Simulation summary

Al6Ta5 (#65) by r2SCAN-L => mean density of states in a window of roughly ±0.4 eV centred on EF 0.504 states/eV per atom
BaAgSeF (P4/nmm) by r²SCAN => CBM effective mass 0.33 m0
MoNb10 (#12), at 6 GPa by HSE => volume per atom 17.0 Å^3/atom
Co3GaNi2 (#65) by PET-OMat-S (machine-learned potential) => frequency of the lowest Γ-point optical mode (negative values denote imaginary frequencies) 127.5 cm^-1
C2H8FN4O4P (#9) by DD-RSH-CAM => calculated minimum vertical band gap 9.659 eV
barium monoaluminate (#182), -1.2% biaxial strain in the (0001) plane by mBJ => CBM effective mass 0.52 m0
LaCuGa3 (I4mm), +2% uniaxial strain along [110], other dimensions held by TPSS => mean density of states in a window of roughly ±0.2 eV centred on EF 0.345 states/eV per atom
NiSi4Ti2Zr (#6) by WC => mean density of states in a window of roughly ±0.2 eV centred on EF 0.581 states/eV per atom
Re2S4Se2V (#156) by optB88-vdW => mean density of states in a window of roughly ±0.2 eV centred on EF 0.746 states/eV per atom, spin polarization ratio near the Fermi energy -13.76 %, maximum local spin moment 0.907 μB
CoFeNi6 (#63), +1% biaxial strain in the (010) plane by GGA-PBEsol => maximum first-shell Ni–neighbour separation r_max 2.514 Å, (010) out-of-plane strain -1.170 %
HfPd4Zn (F-43m) by HSE (remark: doubtful: it includes the strain energy of another functional's geometry) => ΔHf -0.49 eV/atom
BaBr6LaNa (#143), +1% biaxial strain in the (0001) plane by WC => calculated minimum vertical band gap 3.014 eV